Computed values

* bare InP(110) following bromine adsorption, 1.4 × 10¹⁴ cm⁻² Br added, 1.47 nm² surface cell: r2SCAN+rVV10 (remark: from a provisional projection) initial mean ICOHP of intact In–P backbonds, surface In later bonded to 1 added Br -4.89 eV, mean ICOHP of remaining indium–phosphorus back bonds after the modification at surface In attached to 1 added Br -4.24 eV